Calculated properties

OFR2 predicts that W₂CoIr (Pmma) (2/2 SL) (remark: doubtful: it includes the strain energy of another functional's geometry) has a ΔHf of -0.08 eV atom⁻¹. MACE-MPA-0 (machine-learned potential) predicts that Mg₂CoZn₃ (R-3m) has a ΔHf of -0.15 eV atom⁻¹. MACE-MPA-0 (machine-learned potential) gives D022 NbPd₃ a ΔHf of -0.43 eV atom⁻¹. GGA-PBEsol predicts that RuSn₂ (I4/mcm) has a ΔHf of -0.19 eV atom⁻¹.